DFT results

Q: What does DFT (LDA) give for wurtzite GaN containing 16.7 at.% lutetium relative to total cations ((0001) epitaxial film, -3% biaxial strain, alloy modeled by one Ga$_{40}$Lu$_{8}$N$_{48}$ SQS) (remark: the same calculation in r2SCAN+rVV10 missed its lab check)?
A: The ε$_{xx}$^∞ (x ⊥ c) is 5.88 and the ε$_{∞}$ parallel to c is 6.17.

Q: What does DFT-PBEsol give for wurtzite AlN containing 41.7 at.% scandium relative to total cations ((0001) epitaxial film, -1% biaxial strain, alloy modeled by one Al$_{28}$Sc$_{20}$N$_{48}$ SQS) (remark: the same calculation in r2SCAN+rVV10 missed its lab check)?
A: The ε$_{xx}$^∞ (x ⊥ c) is 5.57 and the ε$_{∞}$ parallel to c is 5.90.

Task: estimate the r²SCAN+rVV10 result for wurtzite AlN with Lu on 33.3% of the cation sites ((0001) film at -3% biaxial strain, one quasi-random Al32Lu16N48 cell) (remark: this method missed its lab check).
Answer: ε$_{xx}$^∞ (x ⊥ c) 5.05 and ε$_{∞}$ parallel to c 5.17

Q: What does DFT (LDA) give for wurtzite AlN co-doped with 4.17% C and 4.17% O on the anion sublattice (variable-cell relaxation to zero stress, Al$_{48}$C$_{2}$N$_{44}$O$_{2}$ supercell) (remark: the same calculation in r2SCAN+rVV10 missed its lab check)?
A: The ε$_{xx}$^∞ (x ⊥ c) is 4.51 and the ε$_{∞}$ parallel to c is 4.75.

Q: What does DFT-PBEsol give for ZnO (wurtzite, [V_O] = 4.17% of O sites, uncompensated) (variable-cell relaxation to zero stress, Zn$_{48}$O$_{46}$ supercell) (remark: the same calculation in r2SCAN+rVV10 missed its lab check)?
A: The ε$_{xx}$^∞ (x ⊥ c) is 5.09 and the ε$_{∞}$ parallel to c is 5.19.

Task: estimate the DFT (LDA) result for wurtzite Al$_{0.75}$Sc$_{0.25}$N co-doped with Ca (8.33% of cation sites) and Zr (8.33% of cation sites) (zero stress, one Al$_{28}$Sc$_{12}$Zr$_{4}$Ca$_{4}$N$_{48}$ special quasirandom structure (SQS)) (remark: the same calculation in r2SCAN+rVV10 missed its lab check).
Answer: ε$_{xx}$^∞ (x ⊥ c) 5.67 and ε$_{∞}$ parallel to c 5.98

Task: estimate the DFT-PBEsol result for wurtzite GaN containing 8.33 at.% lanthanum relative to total cations ((0001) epitaxial film, +1% biaxial strain, alloy modeled by one Ga$_{44}$La$_{4}$N$_{48}$ SQS) (remark: the same calculation in r2SCAN+rVV10 missed its lab check).
Answer: ε$_{xx}$^∞ (x ⊥ c) 6.45 and ε$_{∞}$ parallel to c 6.53

Q: What does DFT-PBEsol give for wurtzite AlN co-doped with 2.08% C and 2.08% O on the anion sublattice (variable-cell relaxation to zero stress, Al$_{48}$CN$_{46}$O supercell) (remark: the same calculation in r2SCAN+rVV10 missed its lab check)?
A: The ε$_{xx}$^∞ (x ⊥ c) is 4.56 and the ε$_{∞}$ parallel to c is 4.80.

Q: What does DFT-PBEsol give for wurtzite AlN containing 16.7 at.% lutetium relative to total cations ((0001) epitaxial film, +2% biaxial strain, alloy modeled by one Al$_{40}$Lu$_{8}$N$_{48}$ SQS) (remark: the same calculation in r2SCAN+rVV10 missed its lab check)?
A: The ε$_{xx}$^∞ (x ⊥ c) is 5.08 and the ε$_{∞}$ parallel to c is 5.31.

Q: What does r²SCAN+rVV10 give for wurtzite ZnO containing 33.3 at.% magnesium relative to total cations (zero stress, one Zn$_{32}$Mg$_{16}$O$_{48}$ special quasirandom structure (SQS)) (remark: this method missed its lab check)?
A: The ε$_{xx}$^∞ (x ⊥ c) is 3.66 and the ε$_{∞}$ parallel to c is 3.73.

Task: estimate the DFT-PBEsol result for wurtzite GaN co-doped with Mg (16.7% of cation sites) and Si (16.7% of cation sites) (zero stress, one Ga$_{32}$Mg$_{8}$Si$_{8}$N$_{48}$ special quasirandom structure (SQS)) (remark: the same calculation in r2SCAN+rVV10 missed its lab check).
Answer: ε$_{xx}$^∞ (x ⊥ c) 5.47 and ε$_{∞}$ parallel to c 5.66

Task: estimate the DFT-HSE06 result for wurtzite GaN co-doped with Li (12.5% of cation sites) and P (12.5% of cation sites) (zero stress, one Ga$_{36}$Li$_{6}$P$_{6}$N$_{48}$ special quasirandom structure (SQS)) (remark: the same calculation in r2SCAN+rVV10 missed its lab check).
Answer: ε$_{xx}$^∞ (x ⊥ c) 4.94 and ε$_{∞}$ parallel to c 5.09

Q: What does DFT-PBEsol give for wurtzite AlN containing 33.3 at.% gadolinium relative to total cations ((0001) epitaxial film, -2% biaxial strain, alloy modeled by one Al$_{32}$Gd$_{16}$N$_{48}$ SQS) (remark: the same calculation in r2SCAN+rVV10 missed its lab check)?
A: The ε$_{xx}$^∞ (x ⊥ c) is 5.98 and the ε$_{∞}$ parallel to c is 6.02.

Q: What does DFT-HSE06 give for wurtzite Al$_{0.75}$Sc$_{0.25}$N co-doped with Mg (2.08% of cation sites) and Zr (2.08% of cation sites) (zero stress, one Al$_{34}$Sc$_{12}$ZrMgN$_{48}$ special quasirandom structure (SQS)) (remark: the same calculation in r2SCAN+rVV10 missed its lab check)?
A: The ε$_{xx}$^∞ (x ⊥ c) is 4.66 and the ε$_{∞}$ parallel to c is 4.86.

Q: What does r²SCAN+rVV10 give for wurtzite Ga$_{0.75}$Sc$_{0.25}$N containing 4.17 at.% yttrium relative to total cations (zero stress, one Ga$_{34}$Sc$_{12}$Y$_{2}$N$_{48}$ special quasirandom structure (SQS)) (remark: this method missed its lab check)?
A: The ε$_{xx}$^∞ (x ⊥ c) is 5.76 and the ε$_{∞}$ parallel to c is 5.88.

Q: What does DFT (LDA) give for wurtzite AlN co-doped with Mg (16.7% of cation sites) and Ti (16.7% of cation sites) ((0001) epitaxial film, -2% biaxial strain, alloy modeled by one Al$_{32}$Mg$_{8}$Ti$_{8}$N$_{48}$ SQS) (remark: the same calculation in r2SCAN+rVV10 missed its lab check)?
A: The ε$_{xx}$^∞ (x ⊥ c) is 5.33 and the ε$_{∞}$ parallel to c is 5.68.